Q: What does RPBE//r²SCAN+rVV10 give for (2×1)-reconstructed Ge(100) carrying one H on every dimer atom and 0.8 adsorbed HCl/nm² (surface unit cell of 1.28 nm²) (remark: a rebuilt layer, which a real surface needn't reach; r2SCAN+rVV10 missed its lab check on level shifts)?
A: The shift of the vacuum level from the unmodified surface (against the potential deep in the slab) is 0.29 eV.